Calculated properties

ωB97M-V//ωB97X-D3(BJ) run on reaction of RuF₅ with SiH₂Cl₂ to form Ru(SiHCl₂)F₄ and HF in the gas phase (remark: not checked against measurements; a species has a lower, rearranged form) finished: ΔH of reaction at 298 K = -177.6 kJ/mol, ΔG of reaction at 100 °C and 1 bar = -173.9 kJ/mol, ΔG of reaction at 200 °C and 1 bar = -171.9 kJ/mol, ΔG of reaction at 300 °C and 1 bar = -170.0 kJ/mol, ΔG of reaction at 400 °C and 1 bar = -167.9 kJ/mol